Calculated properties

[r2SCAN meta-GGA] LiRuAs [P4/nmm]: absorption of a small sphere in water (400 to 700 nm) = 14 μm²/μm³, absorption of a small sphere in water (700 to 1350 nm) = 4.2 μm²/μm³
[r2SCAN meta-GGA] BaAl2 [P6/mmm]: absorption of a small sphere in water (400 to 700 nm) = 14 μm²/μm³, absorption of a small sphere in water (700 to 1350 nm) = 10 μm²/μm³
[r2SCAN+rVV10] La4RhPSe2 [P2/m]: absorption of a small sphere in water (400 to 700 nm) = 12 μm²/μm³, absorption of a small sphere in water (700 to 1350 nm) = 8.7 μm²/μm³
[r2SCAN meta-GGA] Sc7Zr2 [P-31m]: absorption of a small sphere in water (400 to 700 nm) = 20 μm²/μm³, absorption of a small sphere in water (700 to 1350 nm) = 6.0 μm²/μm³
[r2SCAN meta-GGA] MgScHfS4 [Imma]: absorption of a small sphere in water (400 to 700 nm) = 1.5 μm²/μm³, absorption of a small sphere in water (700 to 1350 nm) = 16 μm²/μm³
[r2SCAN meta-GGA] Ta6W2Mo [C2/m]: absorption of a small sphere in water (400 to 700 nm) = 13 μm²/μm³, absorption of a small sphere in water (700 to 1350 nm) = 5.2 μm²/μm³
[r2SCAN meta-GGA] Ni3Cu2 [R-3m]: absorption of a small sphere in water (400 to 700 nm) = 17 μm²/μm³, absorption of a small sphere in water (700 to 1350 nm) = 3.9 μm²/μm³
[r2SCAN meta-GGA] Sc4SnSbN2 [P-6m2]: absorption of a small sphere in water (400 to 700 nm) = 20 μm²/μm³, absorption of a small sphere in water (700 to 1350 nm) = 4.7 μm²/μm³
[r2SCAN meta-GGA] Pd5Cu2Au4 [C2/m]: absorption of a small sphere in water (400 to 700 nm) = 20 μm²/μm³, absorption of a small sphere in water (700 to 1350 nm) = 4.4 μm²/μm³
[r2SCAN meta-GGA] Sr2PdSn8 [P4/mmm]: absorption of a small sphere in water (400 to 700 nm) = 12 μm²/μm³, absorption of a small sphere in water (700 to 1350 nm) = 2.1 μm²/μm³
[r2SCAN meta-GGA] Y6Pt5Cu [Immm]: absorption of a small sphere in water (400 to 700 nm) = 28 μm²/μm³, absorption of a small sphere in water (700 to 1350 nm) = 8.3 μm²/μm³
[r2SCAN meta-GGA] La2PdPt [P21/m]: absorption of a small sphere in water (400 to 700 nm) = 17 μm²/μm³, absorption of a small sphere in water (700 to 1350 nm) = 8.7 μm²/μm³
[r2SCAN meta-GGA] YAu3Ga2 [C2/m]: absorption of a small sphere in water (400 to 700 nm) = 17 μm²/μm³, absorption of a small sphere in water (700 to 1350 nm) = 4.0 μm²/μm³
[r2SCAN meta-GGA] NbZn2 Laves phase: absorption of a small sphere in water (400 to 700 nm) = 15 μm²/μm³, absorption of a small sphere in water (700 to 1350 nm) = 4.1 μm²/μm³
[r2SCAN meta-GGA] Ce3In [Pm-3m]: absorption of a small sphere in water (400 to 700 nm) = 17 μm²/μm³, absorption of a small sphere in water (700 to 1350 nm) = 3.8 μm²/μm³
[r2SCAN meta-GGA] CaZn11Ga [C2/m]: absorption of a small sphere in water (400 to 700 nm) = 7.6 μm²/μm³, absorption of a small sphere in water (700 to 1350 nm) = 2.4 μm²/μm³
[r2SCAN meta-GGA] Mg3CuAg2In3 [P-62m]: absorption of a small sphere in water (400 to 700 nm) = 8.1 μm²/μm³, absorption of a small sphere in water (700 to 1350 nm) = 3.3 μm²/μm³
[r2SCAN meta-GGA] Ti2VRh9 [P4/mmm]: absorption of a small sphere in water (400 to 700 nm) = 6.2 μm²/μm³, absorption of a small sphere in water (700 to 1350 nm) = 2.4 μm²/μm³
[r2SCAN meta-GGA] Sr2Pd4GeBi3 [P-4m2]: absorption of a small sphere in water (400 to 700 nm) = 30 μm²/μm³, absorption of a small sphere in water (700 to 1350 nm) = 5.9 μm²/μm³
[r2SCAN meta-GGA] Ca2In17 [R-3m]: absorption of a small sphere in water (400 to 700 nm) = 8.4 μm²/μm³, absorption of a small sphere in water (700 to 1350 nm) = 1.7 μm²/μm³
[r2SCAN meta-GGA] V3Rh2Ir3 [Immm]: absorption of a small sphere in water (400 to 700 nm) = 6.6 μm²/μm³, absorption of a small sphere in water (700 to 1350 nm) = 2.7 μm²/μm³
[r2SCAN meta-GGA] Y2IrPd3In2 [P3m1]: absorption of a small sphere in water (400 to 700 nm) = 23 μm²/μm³, absorption of a small sphere in water (700 to 1350 nm) = 6.2 μm²/μm³
[r2SCAN meta-GGA] Ru2ZnSi [Cmcm]: absorption of a small sphere in water (400 to 700 nm) = 18 μm²/μm³, absorption of a small sphere in water (700 to 1350 nm) = 6.9 μm²/μm³
[r2SCAN meta-GGA] Cu8AlSi2 [Immm]: absorption of a small sphere in water (400 to 700 nm) = 21 μm²/μm³, absorption of a small sphere in water (700 to 1350 nm) = 3.4 μm²/μm³
[r2SCAN meta-GGA] Ca2CuAl3 [P63/mmc]: absorption of a small sphere in water (400 to 700 nm) = 16 μm²/μm³, absorption of a small sphere in water (700 to 1350 nm) = 5.2 μm²/μm³
[r2SCAN meta-GGA] BaIn4Ga3 [P4/mmm]: absorption of a small sphere in water (400 to 700 nm) = 9.8 μm²/μm³, absorption of a small sphere in water (700 to 1350 nm) = 4.0 μm²/μm³
[r2SCAN meta-GGA] UMoC2 [Pnma]: absorption of a small sphere in water (400 to 700 nm) = 12 μm²/μm³, absorption of a small sphere in water (700 to 1350 nm) = 4.7 μm²/μm³
[r2SCAN meta-GGA] CrFe7 [I4/mmm]: absorption of a small sphere in water (400 to 700 nm) = 12 μm²/μm³, absorption of a small sphere in water (700 to 1350 nm) = 3.8 μm²/μm³
[r2SCAN meta-GGA] ScNbMo4 [F-43m]: absorption of a small sphere in water (400 to 700 nm) = 8.4 μm²/μm³, absorption of a small sphere in water (700 to 1350 nm) = 2.3 μm²/μm³
[r2SCAN meta-GGA] La2Pd3Zn4Ga [P-4m2]: absorption of a small sphere in water (400 to 700 nm) = 23 μm²/μm³, absorption of a small sphere in water (700 to 1350 nm) = 4.4 μm²/μm³
[r2SCAN meta-GGA] Ca2Pt8P [Amm2]: absorption of a small sphere in water (400 to 700 nm) = 16 μm²/μm³, absorption of a small sphere in water (700 to 1350 nm) = 4.1 μm²/μm³
[r2SCAN meta-GGA] Ca4RhCu3 [Pmm2]: absorption of a small sphere in water (400 to 700 nm) = 28 μm²/μm³, absorption of a small sphere in water (700 to 1350 nm) = 7.3 μm²/μm³